Simulation summary

optB86b-vdW predicts that the (010) surface of SnGe2SeTe2 (space group Cm) (4.2 Å film) has an ionization energy of 4.68 eV.